{"formula": "elementary step Si₃H₈* → SiH₃SiH₂* + SiH₃* on the Ni/Si termination of NiSi(111) in the presence of 2.6 preadsorbed Si atoms/nm²", "case": "supercell area of 1.16 nm²", "xc": "rev-vdW-DF2", "remark": "DFT didn't follow the whole path", "breaking Si–Si bond length in the transition state [Å]": 2.62, "magnitude of the imaginary vibrational wavenumber at the saddle point, slab kept rigid [1/cm]": 48, "net Bader charge of the adsorbate at the transition state [e]": -0.01, "ZPE(TS) − ZPE(reactant state) [eV]": -0.02}
{"formula": "Si₂H₆* → 2 SiH₃* on Si-terminated NbSi₂(101̄2)", "xc": "rev-vdW-DF2", "remark": "it probably has a faster way to split; the saddle is mainly another motion than the bond's breaking", "breaking Si–Si bond length in the transition state [Å]": 2.45, "magnitude of the imaginary vibrational wavenumber at the saddle point, slab kept rigid [1/cm]": 88, "net Bader charge of the adsorbate at the transition state [e]": -0.52, "ZPE(TS) − ZPE(reactant state) [eV]": -0.03}
{"formula": "SiH₃SiH₂* → SiH₃* + SiH₂* over the Si-terminated (011) facet of RhSi (MnP-type structure, b < a < c)", "xc": "rev-vdW-DF2", "remark": "the saddle has no imaginary mode on a rigid slab; the saddle is mainly another motion than the bond's breaking", "breaking Si–Si bond length in the transition state [Å]": 2.93, "net Bader charge of the adsorbate at the transition state [e]": 0.27, "ZPE(TS) − ZPE(reactant state) [eV]": -0.04}
{"formula": "the reaction SiH3SiH2* → SiH3* + SiH2* on Si/Ti-terminated C54-TiSi2(131) (axes a < b < c)", "xc": "rev-vdW-DF2", "breaking Si–Si bond length in the transition state [Å]": 3.02, "magnitude of the imaginary vibrational wavenumber at the saddle point, slab kept rigid [1/cm]": 105, "net Bader charge of the adsorbate at the transition state [e]": -0.84, "ZPE(TS) − ZPE(reactant state) [eV]": -0.01}
{"formula": "dissociation of adsorbed SiCl₂SiCl₃ into adsorbed SiCl₃ and SiCl₂ on the Si-terminated Mo₃Si(110) surface", "xc": "rev-vdW-DF2", "breaking Si–Si bond length in the transition state [Å]": 2.85, "magnitude of the imaginary vibrational wavenumber at the saddle point, slab kept rigid [1/cm]": 127, "net Bader charge of the adsorbate at the transition state [e]": -0.65, "ZPE(TS) − ZPE(reactant state) [eV]": -0.03}
{"formula": "elementary step c-[SiSiSi]* → SiSiSi* on Ru(101̄5)", "xc": "rev-vdW-DF2", "breaking Si–Si bond length in the transition state [Å]": 4.16, "magnitude of the imaginary vibrational wavenumber at the saddle point, slab kept rigid [1/cm]": 76, "net Bader charge of the adsorbate at the transition state [e]": 0.71, "ZPE(TS) − ZPE(reactant state) [eV]": -0.01}
{"formula": "the reaction Si3H8* → SiH3SiH2* + SiH3* on Si-terminated NiSi2(111)", "xc": "rev-vdW-DF2", "breaking Si–Si bond length in the transition state [Å]": 2.62, "magnitude of the imaginary vibrational wavenumber at the saddle point, slab kept rigid [1/cm]": 162, "net Bader charge of the adsorbate at the transition state [e]": 0.02, "ZPE(TS) − ZPE(reactant state) [eV]": -0.05}
{"formula": "reaction Si2H6* → 2 SiH3* on Si-terminated tetragonal MoSi2(112) precovered with 7.3 O per nm²", "case": "supercell area of 1.24 nm²", "xc": "rev-vdW-DF2", "remark": "the layer has a lower arrangement that the search missed; the surface itself rearranges; counts from the reactant's rearranged layer; may include a further rebuilding of the surface; DFT didn't follow the whole path", "breaking Si–Si bond length in the transition state [Å]": 2.55, "magnitude of the imaginary vibrational wavenumber at the saddle point, slab kept rigid [1/cm]": 135, "net Bader charge of the adsorbate at the transition state [e]": 0.14, "ZPE(TS) − ZPE(reactant state) [eV]": 0.00}
{"formula": "the reaction SiH3SiH2SiH2* → SiH3SiH2* + SiH2* on Si-terminated PtSi(011) (axes b < a < c)", "xc": "rev-vdW-DF2", "breaking Si–Si bond length in the transition state [Å]": 2.59, "magnitude of the imaginary vibrational wavenumber at the saddle point, slab kept rigid [1/cm]": 105, "net Bader charge of the adsorbate at the transition state [e]": 0.40, "ZPE(TS) − ZPE(reactant state) [eV]": -0.04}
{"formula": "reaction Si₂* → 2 Si* on Al-terminated Al₃Ti(110)", "xc": "rev-vdW-DF2", "breaking Si–Si bond length in the transition state [Å]": 3.26, "magnitude of the imaginary vibrational wavenumber at the saddle point, slab kept rigid [1/cm]": 89, "net Bader charge of the adsorbate at the transition state [e]": -2.57, "ZPE(TS) − ZPE(reactant state) [eV]": -0.02}
{"formula": "the reaction SiH3SiH2* → SiH3* + SiH2* on Mo(321)", "xc": "rev-vdW-DF2", "remark": "the barrier may be far too high, as the path may not begin at the reactant's lowest pose", "breaking Si–Si bond length in the transition state [Å]": 2.89, "magnitude of the imaginary vibrational wavenumber at the saddle point, slab kept rigid [1/cm]": 56, "net Bader charge of the adsorbate at the transition state [e]": -0.74, "ZPE(TS) − ZPE(reactant state) [eV]": -0.01}
{"formula": "Si₂Cl₆* → 2 SiCl₃* on Si-terminated TaSi₂(101̄2)", "xc": "rev-vdW-DF2", "remark": "a lower path, on which other bonds change too, may exist; DFT didn't follow the whole path", "breaking Si–Si bond length in the transition state [Å]": 2.71, "magnitude of the imaginary vibrational wavenumber at the saddle point, slab kept rigid [1/cm]": 68, "net Bader charge of the adsorbate at the transition state [e]": -0.84, "ZPE(TS) − ZPE(reactant state) [eV]": -0.05}